Crystal & Theory & Remark & Result \\
\hline
Nb in Cu at 500 °C and +0.9 GPa & VASP (PBE) & positive pressure is hydrostatic tension & solute–vacancy pair binding energy (E$_{bind}$) 0.103 eV; solute relaxation volume 9.27 Å3; attempt frequency (ν*) 5.13 THz; solute diffusion coefficient as log₁₀ D (D in cm²/s) -12.71 \\
solute Pb in host Cu (T = 400 °C) & our DFT code (LDA) & - & solute–vacancy pair binding energy (E$_{bind}$) 0.652 eV; exchange barrier 0.209 eV; solute relaxation volume 13.6 Å3; solute diffusion coefficient as log₁₀ D (D in cm²/s) -13.73 \\